Computed values

Mo2NiRu3 (No. 156) (sheared by +2.25% between the [11-20] and [1-100] axes) was studied in DFT-PBEsol, where its mean density of states in a window of roughly ±0.2 eV centred on E_F equals 1.046 states/eV per atom, its total energy per atom referenced to zero strain equals 1.959 meV atom⁻¹ and its shear stress component equals 2.138 GPa.
Within LDA (VWN), B19 MoPt is found to have a mean density of states in a window of roughly ±0.2 eV centred on E_F of 0.740 states/eV per atom and a Fermi velocity averaged over the Fermi surface of 3.689 10⁵ m/s.
Al3CuLa3Si2 (No. 189) was studied in LAK, where its mean density of states in a window of roughly ±0.2 eV centred on E_F equals 0.485 states/eV per atom.
Al2LaPt3 (No. 191) was studied in r2SCAN+SOC, where its mean density of states in a window of roughly ±0.2 eV centred on E_F equals 0.308 states/eV per atom.
Heusler GaRu2Ti (No. 225) was studied in DFT-PBEsol, where its mean density of states in a window of roughly ±0.2 eV centred on E_F equals 0.874 states/eV per atom and its Fermi velocity averaged over the Fermi surface equals 3.380 10⁵ m/s.
dizirconium silicide (Zr2Si) (No. 140) (biaxial ε_∥ = -0.8%, (001) plane) was studied in DFT-PBEsol, where its mean density of states in a window of roughly ±0.2 eV centred on E_F equals 0.532 states/eV per atom, its total energy per atom referenced to zero strain equals 2.071 meV atom⁻¹ and its average in-plane normal stress (+ tensile, − compressive) equals -2.050 GPa.
Within WC, In3Al2N4As (R3m) (-1% biaxial strain in the (10-10) plane) is found to have a mean density of states in a window of roughly ±0.2 eV centred on E_F of 0.053 states/eV per atom.
NiAs-type AlP (P63/mmc) was studied in LAK, where its mean density of states in a window of roughly ±0.2 eV centred on E_F equals 0.093 states/eV per atom.
Within WC, InTeZn5 (No. 123) is found to have a mean density of states in a window of roughly ±0.2 eV centred on E_F of 0.325 states/eV per atom.
Within DFT (LDA), Mo2N3V (No. 155) is found to have a mean density of states in a window of roughly ±0.2 eV centred on E_F of 0.489 states/eV per atom.
Within DFT-HSE06, GeSnSrZn2 (No. 107) (same cell size and shape as SrZn2GaGe) is found to have a mean density of states in a window of roughly ±0.2 eV centred on E_F of 0.181 states/eV per atom.
AlBaNiPd (No. 160) was studied in r2SCAN+rVV10, where its mean density of states in a window of roughly ±0.2 eV centred on E_F equals 0.510 states/eV per atom and its Fermi velocity averaged over the Fermi surface equals 4.521 10⁵ m/s.
Within DFT-r2SCAN, NbPd4 (No. 87) ((001)-plane biaxial strain: -1.5%, cell clamped out of plane) is found to have a mean density of states in a window of roughly ±0.2 eV centred on E_F of 0.700 states/eV per atom, a total energy per atom referenced to zero strain of 9.547 meV atom⁻¹ and an average in-plane normal stress (+ tensile, − compressive) of -6.999 GPa.
Within DFT-HSE06, InOY3 (No. 221) is found to have a mean density of states in a window of roughly ±0.2 eV centred on E_F of 0.525 states/eV per atom, a Voigt–Reuss–Hill shear modulus of 49.01 GPa, an isotropic Young's modulus in the Voigt–Reuss–Hill (VRH) scheme of 123.5 GPa, an elastic constant C11 of 144.2 GPa, an elastic constant C12 of 56.31 GPa and an elastic constant C44 of 52.72 GPa.
Within rev-vdW-DF2, Al3GaIn2Sr2Zn2 (No. 5) (same cell size and shape as Sr2Zn2In2Cd3Ga) is found to have a mean density of states in a window of roughly ±0.2 eV centred on E_F of 0.353 states/eV per atom.
Within LAK, MoRh2Ru4Ta (No. 123) is found to have a mean density of states in a window of roughly ±0.2 eV centred on E_F of 0.823 states/eV per atom.